amorphous SiO₂ with 4.1 OH/nm², inhibitor layer of dichlorodimethylsilane (bound by SiMe2Cl2 + H* → SiC2H6Cl* + HCl), 1.45 nm² supercell, coverage of 0.7 molecules/nm²
functional: r2SCAN+rVV10
remark: one patch of a glass that a learned potential made; the slab has a lower form; this layer may not form
fraction of the surface shadowed by the molecules' van der Waals spheres: 0.20
largest gap diameter: 10.1 Å
mean z_top of the molecules above the surface: 2.9 Å

amorphous TiO₂ with 4.1 OH/nm², inhibitor layer of 3-hexyne (bound by hexyne + H* → C6H11*), 1.46 nm² supercell, coverage of 0.7 molecules/nm²
functional: r2SCAN+rVV10
remark: one patch of a glass that a learned potential made; sensitive to the site
fraction of the surface shadowed by the molecules' van der Waals spheres: 0.24
largest gap diameter: 8.5 Å
mean z_top of the molecules above the surface: 2.2 Å

bare Mo(110), inhibitor layer of methanethiol (bound by MeSH → CH3S* + ½ H2), 1.54 nm² cell, 0.7 molecules per nm²
functional: r2SCAN+rVV10
remark: its electronic state is in doubt
fraction of the surface shadowed by the molecules' van der Waals spheres: 0.09
largest gap diameter: 11.3 Å
mean z_top of the molecules above the surface: 4.1 Å

bare W(110), inhibitor layer of aniline (bound by aniline → C6H6N* + ½ H2), 1.48 nm² cell, 0.7 molecules per nm²
functional: r2SCAN+rVV10
fraction of the surface shadowed by the molecules' van der Waals spheres: 0.26
largest gap diameter: 7.7 Å
mean z_top of the molecules above the surface: 2.9 Å

amorphous Si₃N₄ with surface densities of 4.3 NH₂ and 4.3 NH per nm², inhibitor layer of iodoethane (bound by EtI + H* → C2H5* + HI), 1.16 nm² supercell, coverage of 0.9 molecules/nm²
functional: r2SCAN+rVV10
remark: one patch of a glass that a learned potential made; the slab has a lower form; this layer may not form
fraction of the surface shadowed by the molecules' van der Waals spheres: 0.15
largest gap diameter: 10.5 Å
mean z_top of the molecules above the surface: 1.8 Å

Ru(0001)-(2×2)-O (0.25 ML, hcp sites), inhibitor layer of (dimethylamino)trimethylsilane (bound by SiMe3(NMe2) → SiC3H9* + C2H6N*), 1.76 nm² supercell, coverage of 0.6 molecules/nm²
functional: r2SCAN+rVV10
fraction of the surface shadowed by the molecules' van der Waals spheres: 0.31
largest gap diameter: 8.5 Å
mean z_top of the molecules above the surface: 3.5 Å

bare TiN(100) surface, inhibitor layer of thiophene (bound by thiophene → C4H3S* + ½ H2), 1.78 nm² supercell, coverage of 0.6 molecules/nm²
functional: r2SCAN+rVV10
remark: its electronic state is in doubt; this layer may not form
fraction of the surface shadowed by the molecules' van der Waals spheres: 0.15
largest gap diameter: 12.9 Å
mean z_top of the molecules above the surface: 4.7 Å

bare Cu(111), full inhibitor layer of phenylphosphonic acid (bound by PhPO3H2 → PC6H6O3* + ½ H2), 1.48 nm² cell, 4.7 molecules per nm²
functional: r2SCAN+rVV10
remark: some protons have moved
fraction of the surface shadowed by the molecules' van der Waals spheres: 0.99
largest gap diameter: 0.6 Å
mean z_top of the molecules above the surface: 8.1 Å